{"compound": "Hf3Zr5Si8", "space_group": "Pm, #6", "method": "PBE", "formation energy from the elements [eV/atom]": -0.90}
{"compound": "Gd2Ni3Ga2", "space_group": "Pmma, #51", "method": "PBE+U", "formation energy from the elements [eV/atom]": -0.51}
{"compound": "VMoN2", "space_group": "R-3m, #166", "method": "PBE", "remark": "doubtful; without LO-TO splitting", "highest-frequency Γ mode without LO–TO splitting [cm^-1]": 587}
{"compound": "GeMnAlO4", "space_group": "Pnma", "method": "r2SCAN", "largest local magnetic moment (spin contribution) [μ_B]": 4.460}
{"compound": "TiTaO4", "space_group": "P-4m2, #115", "method": "PBEsol", "remark": "doubtful: it includes the strain energy of another functional's geometry", "formation energy from the elements [eV/atom]": -2.76}
{"compound": "HgZn2Sn", "space_group": "F-43m, #216", "system": "pressure: 1 GPa", "method": "PBE", "cell volume per atom [Å^3/atom]": 20.3}
{"compound": "Ga2YB3As6", "space_group": "P3m1", "system": "on the lattice of Ga2InB3As6", "method": "LDA", "N(E) within ~0.4 eV of EF [states/eV per atom]": 0.485}
{"compound": "Sn3SiO8", "space_group": "Immm, #71", "system": "Imm2-type ordering", "method": "PBEsol", "cell volume per atom [Å^3/atom]": 11.0}